Q: What does DFT (PBEsol) give for a neutral Ag-on-Au antisite (next to 2 Ag, 7 Au and 2 Ge) in Au6Ag2Ge (space group Cmmm) (27-atom cell, from the pure elements) (remark: doubtful: the cells may differ in a second way, such as a distortion that only some of them made, so their differences needn't come from the stated change)?
A: The formation energy is -0.08 eV.

Q: What does optB88-vdW give for the (100) surface plane of LaFeSi2 (lanthanum iron silicide) (space group Cmcm, no. 63) (8.2 Å slab) (remark: doubtful: it includes the strain energy of another functional's geometry)?
A: The surface energy is 1.79 J/m².

Task: estimate the r2SCAN meta-GGA result for the (100) surface plane of Zn5S2Te3 (space group I-4m2, no. 119) (8.2 Å slab).
Answer: surface energy 0.34 J/m²

Task: estimate the HISS result for the (110) surface plane of SrAuAg intermetallic (space group Pnma, no. 62) (4.0 Å slab) (remark: doubtful: it includes the strain energy of another functional's geometry).
Answer: surface energy 0.73 J/m²